First-principles data

HSE06 run on near-interface V_Ga at SiO2/GaN(1-100), depth 4.3 Å in GaN from interface 2, 4 N nearest neighbours (remark: one site in one model; a metastable level; the defect moves or rebonds away from this site; not converged with the cell's size; this method missed its lab check) finished: ε(+3/+2) − E_VBM, GaN = 1.15 eV, (+3/+2) charge transition level below the CBM of GaN = 2.07 eV, +3/+2 CTL referenced to the VBM of amorphous SiO2 = 2.42 eV, trap depth below the conduction band of amorphous SiO2, +3/+2 transition = 5.06 eV, ε(+2/+1) − E_VBM, GaN = 0.89 eV, (+2/+1) charge transition level below the CBM of GaN = 2.32 eV
r2SCAN run on substitutional O at the N dangling-bond site (two Si neighbours) close to the Si3N4/GaN polar-face interfaces, a-Si3N4/GaN(000-1) N-face, interface 2, 2.5 Å into the a-Si3N4 (remark: one site in one model; one charge is only metastable; the glass itself may hold the carrier; the same calculation in HSE06 missed its lab check) finished: ε(-1/-2) − E_VBM, GaN = 3.08 eV
HISS run on N on O's site near the interface of Al2O3 on GaN(0001), 1.8 Å into the amorphous Al2O3 from interface 2, the N face, (000-1), of GaN against Al2O3, at a site bonded to 3 Al (remark: one site in one model; the defect moves or rebonds away from this site; the same calculation in HSE06 missed its lab check) finished: ε(0/-1) − E_VBM, GaN = 1.58 eV